When Ge2Te3 (space group P-31m, No. 162) is calculated with DFT-r2SCAN, the width of the energy window where the principal components of Re ε differ in sign is 0.00 eV, the C* is 6, the L* is 69, the CIELAB red–green component is 1, the b* is -6 and the lowest principal plasma energy is 2.81 eV.

When Zr3C2S (space group P63/mmc, No. 194) is calculated with DFT-r2SCAN, the width of the energy window where the principal components of Re ε differ in sign is 0.00 eV, the C* is 12, the L* is 72, the CIELAB red–green component is 3, the b* is 12 and the lowest principal plasma energy is 2.43 eV.

When Heusler Co2MnGa (space group Fm-3m) is calculated with DFT-r2SCAN, the width of the energy window where the principal components of Re ε differ in sign is 0.00 eV, the C* is 6, the L* is 76, the CIELAB red–green component is 0.00, the b* is -6 and the lowest principal plasma energy is 3.27 eV.

When ScTaGe (space group P4/nmm) is calculated with r2SCAN+rVV10, the width of the energy window where the principal components of Re ε differ in sign is 0.00 eV, the C* is 2, the L* is 76, the CIELAB red–green component is 1, the b* is 1 and the lowest principal plasma energy is 2.47 eV.

When Pd7Se2 (space group P21/c, No. 14) is calculated with DFT-r2SCAN, the width of the energy window where the principal components of Re ε differ in sign is 0.00 eV, the C* is 3, the L* is 76, the CIELAB red–green component is 1, the b* is 3 and the lowest principal plasma energy is 2.25 eV.

We ran DFT-r2SCAN on Zr5GeSb3 (space group P63/mcm, No. 193) and found that its width of the energy window where the principal components of Re ε differ in sign is 0.00 eV, its C* is 7, its L* is 76, its CIELAB red–green component is 3, its b* is 6 and its lowest principal plasma energy is 2.47 eV.

When HfTaPt6 (space group P63/mmc, No. 194) is calculated with DFT-r2SCAN, the width of the energy window where the principal components of Re ε differ in sign is 0.00 eV, the C* is 8, the L* is 77, the CIELAB red–green component is 4, the b* is -6 and the lowest principal plasma energy is 2.12 eV.

We ran r2SCAN+rVV10 on Dy3Cd8 (space group R-3m) and found that its width of the energy window where the principal components of Re ε differ in sign is 0.00 eV, its C* is 0.0, its L* is 77, its CIELAB red–green component is 0.00, its b* is 0.0 and its lowest principal plasma energy is 2.04 eV.

We ran DFT-r2SCAN on Mg2RhGe (space group P63/mmc, No. 194) and found that its width of the energy window where the principal components of Re ε differ in sign is 0.27 eV, its C* is 8, its L* is 80, its CIELAB red–green component is -3, its b* is 7 and its lowest principal plasma energy is 1.53 eV.

When Ni6Zn2C (space group P4/mmm, No. 123) is calculated with DFT-r2SCAN, the width of the energy window where the principal components of Re ε differ in sign is 0.00 eV, the C* is 9, the L* is 81, the CIELAB red–green component is -3, the b* is 9 and the lowest principal plasma energy is 2.05 eV.

When Sc4SiS2 (space group C2/m, No. 12) is calculated with DFT-r2SCAN, the width of the energy window where the principal components of Re ε differ in sign is 0.00 eV, the C* is 8, the L* is 73, the CIELAB red–green component is 3, the b* is 8 and the lowest principal plasma energy is 2.07 eV.

When AlB2-type MnB2 (space group P6/mmm, No. 191) is calculated with DFT-r2SCAN, the width of the energy window where the principal components of Re ε differ in sign is 0.00 eV, the C* is 4, the L* is 74, the CIELAB red–green component is 3, the b* is 2 and the lowest principal plasma energy is 2.67 eV.